Simulation summary

Calculations on B19 VPt (space group Pmma) with DFT (r2SCAN) yield a bulk resistivity at room temperature of 27.4 μΩ-cm.
Calculations on Ca₂AuZn₃ (space group Cm, monoclinic) with HSEsol+SOC yield a calculated VBM–CBM gap of 0.00 eV.